Simulation summary

When the gas-phase dissociation SiOI2⁺ → SiI2 + O⁺ is calculated with ωB97M-V//ωB97X-D3(BJ) (remark: not checked against measurements), the fragmentation energy at 0 K is 9.32 eV.

We ran ωB97M-V//ωB97X-D3(BJ) on rearranged WOCl4(C2H4)⁺ → WOCl3(C2H4) + Cl⁺ (gas phase) (remark: not checked against measurements) and found that its fragmentation energy at 0 K is 6.08 eV.

When the gas-phase dissociation NbF4(NHMe)⁺ → NbF3(NHMe)⁺ + F is calculated with ωB97M-V//ωB97X-D3(BJ) (remark: not checked against measurements; the ion is at best metastable), the fragmentation energy at 0 K is 3.25 eV.

When the gas-phase dissociation AlMe(iPr)⁺ → Al(iPr) + CH3⁺ is calculated with ωB97M-V//ωB97X-D3(BJ) (remark: not checked against measurements), the fragmentation energy at 0 K is 5.64 eV.

When the gas-phase dissociation Hf(NMe2)3(OMe)⁺ → Hf(NMe2)2(OMe)⁺ + NMe2 is calculated with ωB97M-V//ωB97X-D3(BJ) (remark: not checked against measurements), the fragmentation energy at 0 K is 2.52 eV.

We ran ωB97M-V//ωB97X-D3(BJ) on the gas-phase dissociation Ta(NMe2)5⁺ → Ta(NMe2)4⁺ + NMe2 (remark: not checked against measurements) and found that its fragmentation energy at 0 K is 0.99 eV.

When the gas-phase dissociation P(tBu)Cl2⁻ → P(tBu)Cl + Cl⁻ is calculated with ωB97M-V//ωB97X-D3(BJ) (remark: not checked against measurements), the fragmentation energy at 0 K is 0.69 eV.

We ran ωB97M-V//ωB97X-D3(BJ) on NH2 neutral loss (VO(NH2)3⁻ → VO(NH2)2⁻, gas phase) (remark: not checked against measurements; unsure, as CCSD(T) disagrees) and found that its fragmentation energy at 0 K is 3.22 eV.

We ran ωB97M-V//ωB97X-D3(BJ) on O⁻ formation from gas-phase NbOF⁻ by neutral loss of NbF (remark: not checked against measurements; unsure, as CCSD(T) disagrees; a ground state's spin is unsure) and found that its fragmentation energy at 0 K is 7.28 eV.

We ran ωB97M-V//ωB97X-D3(BJ) on the gas-phase dissociation Ga(tBu)3⁺ → Ga(tBu)2 + tBu⁺ (remark: not checked against measurements) and found that its fragmentation energy at 0 K is 1.93 eV.

When the gas-phase dissociation Cu(acac)(OH2)⁺ → Cu(acac)⁺ + H2O (acac: acetylacetonato) is calculated with ωB97M-V//ωB97X-D3(BJ) (remark: not checked against measurements; the double hybrid and the other functionals disagree; a structure keeps a stray imaginary mode), the fragmentation energy at 0 K is 1.67 eV.

We ran ωB97M-V//ωB97X-D3(BJ) on the gas-phase dissociation Ru(EtCp)(CO)2⁻ → Ru(CO)2⁻ + EtCp (remark: not checked against measurements) and found that its fragmentation energy at 0 K is 4.69 eV.

We ran ωB97M-V//ωB97X-D3(BJ) on the gas-phase dissociation MoCl4(NCMe)2⁺ → MoCl3(NCMe)2⁺ + Cl (NCMe: acetonitrile) (remark: not checked against measurements) and found that its fragmentation energy at 0 K is 1.37 eV.

When the gas-phase dissociation NiOF⁻ → NiF⁻ + O is calculated with ωB97M-V//ωB97X-D3(BJ) (remark: not checked against measurements; unsure, as CCSD(T) disagrees; a ground state's spin is unsure; an electronic state is unsure), the fragmentation energy at 0 K is 5.40 eV.

We ran ωB97M-V//ωB97X-D3(BJ) on the gas-phase dissociation MoCl3(PMe3)2⁻ → MoCl2(PMe3)2 + Cl⁻ (remark: not checked against measurements; a ground state's spin is unsure) and found that its fragmentation energy at 0 K is 1.77 eV.

We ran ωB97M-V//ωB97X-D3(BJ) on the gas-phase dissociation SiMe2⁻ → SiMe⁻ + CH3 (remark: not checked against measurements) and found that its fragmentation energy at 0 K is 2.84 eV.